First-principles data

r²SCAN, of the electrons alone, at long wavelengths gives TbMg4O(BO3)3 (Cm) a birefringence of 0.031 and a refractive index of 1.718.

HSE06, of the electrons alone, at long wavelengths predicts that double perovskite La2MgGeO6 has a birefringence of 0.037 and a refractive index of 2.028.

r²SCAN, of the electrons alone, at long wavelengths gives Cd3SiO5 (P4/nmm) a birefringence of 0.018 and a refractive index of 2.007.

HSE06, of the electrons alone, at long wavelengths predicts that Lu2SiO5 (lutetium monosilicate) (C2/c, no. 15) has a birefringence of 0.031 and a refractive index of 1.750.

HSE06, of the electrons alone, at long wavelengths predicts that zircon-type calcium chromate(VI) has a birefringence of 0.099 and a refractive index of 1.788.

r²SCAN, of the electrons alone, at long wavelengths predicts that KLaPdO3 (Immm) has a birefringence of 0.352 and a refractive index of 2.167.

r²SCAN, of the electrons alone, at long wavelengths predicts that SrCaLaBiO6 (Pc, no. 7) has a birefringence of 0.037 and a refractive index of 2.042.

r²SCAN, of the electrons alone, at long wavelengths gives AcNbO4 (I4_1/a, no. 88) a birefringence of 0.040 and a refractive index of 2.006.

r²SCAN, of the electrons alone, at long wavelengths gives scheelite-type BaMoO4 (I41/a) a birefringence of 0.006 and a refractive index of 1.838.

HSE06, on the structure from r²SCAN, of the electrons alone, at long wavelengths gives Gd2Mo3O12 (P-421m) a birefringence of 0.046 and a refractive index of 1.770. In experiments on Gd2Mo3O12 (phase not stated), the refractive index is 1.839 (at 632.8 nm, middle principal value).

HSE06, of the electrons alone, at long wavelengths predicts that gamma-tellurium(IV) oxide has a birefringence of 0.118 and a refractive index of 2.023. Experimentally, TeO2 (phase not stated) has a refractive index of 2.26 (at 633 nm, circularly polarised light). Experimentally, TeO2 (tellurite, Pbca) has a size of the birefringence of 0.35 (single crystal, at 671 nm).

HSE06, on the structure from r²SCAN+U, of the electrons alone, at long wavelengths predicts that orthorhombic CaVO3 (Pnma) has a birefringence of 0.116 and a refractive index of 2.451.

r²SCAN, of the electrons alone, at long wavelengths gives monoclinic hafnium(IV) oxide (P2_1/c, no. 14) a birefringence of 0.083 and a refractive index of 2.131. In experiments on HfO2 (monoclinic, P21/c), the refractive index is 1.88 (film, at 630 nm, sputtered 120 min, 410 nm thick, spectrophotometry).

r²SCAN, of the electrons alone, at long wavelengths predicts that ordered In0.5GaAl0.5O3 (Cm, no. 8) has a birefringence of 0.041 and a refractive index of 1.911.

r²SCAN, of the electrons alone, at long wavelengths gives Na2Ti4O9 (sodium tetratitanate) (C2/m, no. 12) a birefringence of 0.285 and a refractive index of 2.046.

r²SCAN, of the electrons alone, at long wavelengths gives TiW2O8 (C2/m) (remark: relaxed again to a c axis 6% longer than its try's) a birefringence of 0.218 and a refractive index of 2.145.